First-principles data

Q: What does r2SCAN+rVV10 give for Zr4CdGeC2 (P-6m2)?
A: The mean density of states in a window of roughly ±0.2 eV centred on EF is 0.428 states/eV per atom.

Q: What does PBE+D3(BJ) give for Hf1 S3 Se1 Sn1 (Cm, No. 8) (+2% biaxial strain in the (001) plane)?
A: The atomic volume is 23.7 Å^3/atom.

Q: What does GGA-PBE give for indium monophosphide (InP) (P63/mmc, No. 194)?
A: The E_f is 0.07 eV per atom.
Measurements on InP (F-43m) find a formation enthalpy of -88.7 kJ/mol (298 K).

Task: estimate the MACE-MPA-0 (machine-learned potential) result for Al1 Ga2 O6 Sc1 (R3, No. 146).
Answer: lowest zone-center optical phonon frequency (negative if imaginary) 157.8 cm-1

Task: estimate the GGA-PBEsol result for O6 Sn1 Sr2 Ti1 (I4/m, No. 87) (+1% biaxial strain in the (001) plane, other dimensions held) (remark: doubtful).
Answer: hole effective mass (harmonic mean over directions) 1.742 m₀

Q: What does GGA-PBE give for MgZn2Te3 (P-4m2) (+6.75% shear strain between [100] and [001])?
A: The calculated VBM–CBM gap is 1.36 eV.

Q: What does GGA-PBEsol give for B4 Mg1 Ti1 (Pmmm, No. 47)?
A: The calculated density is 3.615 g/cc, the average nearest-neighbour interatomic distance is 1.964 Å, the a-axis length is 3.047 Å, the length of lattice vector b is 3.298 Å, the cell length c is 5.276 Å and the average Ti-site bond length (12 nearest neighbors) is 2.402 Å.

Task: estimate the LDA result for ordered Zr0.25Ti0.75O2 (Cm, No. 8) (+2.4% biaxial strain in the (100) plane, other dimensions held).
Answer: conduction-band effective mass 2.25 m₀

Task: estimate the LDA result for NaBiSn2O6 (R3) (at 4 GPa).
Answer: calculated smallest direct gap 3.079 eV

Q: What does GGA-PBEsol give for Co1 Pt1 Si1 (F-43m, No. 216)?
A: The lowest zone-center optical phonon frequency (negative if imaginary) is 232.7 cm-1.

Task: estimate the SevenNet-0 (machine-learned potential) result for a sheet of Bi2S3 (+2.4% biaxial strain in its plane) (remark: without LO-TO splitting).
Answer: highest optical phonon frequency at Γ 234 cm-1

Task: estimate the SevenNet-0 (machine-learned potential) result for Al1 K1 Te2 (P3m1, No. 156).
Answer: lowest zone-center optical phonon frequency (negative if imaginary) 31.95 cm-1

Q: What does GGA-PBE give for ordered CoGe0.5Si0.5 (P21, No. 4) (+1.5% uniaxial strain along [100])?
A: The elastic strain energy is 1.617 meV/atom and the uniaxial tensile stress (negative in compression) is 3.006 GPa.

Task: estimate the LDA result for ZrTiVN3 (P3m1) (-1.6% uniaxial strain along [1-100]).
Answer: mean density of states in a window of roughly ±0.2 eV centred on EF 0.504 states/eV per atom

Task: estimate the HSE06@PBE result for ordered Hf0.75Zr0.25O2 (P-4m2, No. 115) (+2% biaxial strain in the (100) plane).
Answer: calculated VBM–CBM gap 6.38 eV

Q: What does GGA-PBE give for N4 Ta1 W3 (Amm2, No. 38) (-1% biaxial strain in the (001) plane)?
A: The mean density of states in a window of roughly ±0.2 eV centred on EF is 0.469 states/eV per atom, the elastic strain energy is 4.953 meV/atom and the mean in-plane stress (negative in compression) is -7.680 GPa.

Q: What does GGA-PBE give for ordered In0.5Ga0.5P0.5As0.5 (P-4m2, No. 115) (-1.2% biaxial strain in the (110) plane) (remark: without LO-TO splitting)?
A: The highest optical phonon frequency at Γ is 333 cm-1.

Task: estimate the PET-MAD-S 1.6 (machine-learned potential) result for C1 N1 Nb1 Ta1 (Pmm2, No. 25).
Answer: atomic volume 11.2 Å^3/atom

Q: What does GGA-PBEsol give for ordered Mg0.5Zn0.5Se (P3m1, No. 156) (P3m1 order with 25% unlike pairs)?
A: The atomic volume is 24.8 Å^3/atom.

Task: estimate the PW91 result for As1 B1 In1 P1 (Pmm2, No. 25).
Answer: calculated VBM–CBM gap 0.00 eV

Task: estimate the GGA-PBE result for Ge2 O6 Sn1 Ti1 (P4/mmm, No. 123).
Answer: bulk modulus 168 GPa

Q: What does PET-OMat-S (machine-learned potential) give for LaCuSn (P63/mmc)?
A: The atomic volume is 25.1 Å^3/atom.

Q: What does GGA-PBE give for TaSb2BiO10 (Amm2) (on the lattice of TaSb2VO10)?
A: The calculated VBM–CBM gap is 1.23 eV.

Q: What does EAM (force field) give for Ti1 W1 (Pm-3m, No. 221) (-1% biaxial strain in the (001) plane) (remark: without LO-TO splitting)?
A: The highest optical phonon frequency at Γ is 260 cm-1.